Calculated properties

MgZnO2 (Pmc21), -1.6% uniaxial strain along [100]; PET-MAD-S 1.6 (machine-learned potential) (remark: without LO-TO splitting); highest-frequency Γ mode without LO–TO splitting: 563 cm^-1
LiCu3O8 (Amm2, #38); PBEsol (remark: without LO-TO splitting); highest-frequency Γ mode without LO–TO splitting: 828 cm^-1
Mg2CdZnO4 (P3m1, #156), -2% biaxial strain in the (11-20) plane; PET-OMat-S (machine-learned potential) (remark: without LO-TO splitting); highest-frequency Γ mode without LO–TO splitting: 614 cm^-1
Sr4GeSeTe4 (R3m, #160); MACE-MPA-0 (machine-learned potential) (remark: without LO-TO splitting); highest-frequency Γ mode without LO–TO splitting: 162 cm^-1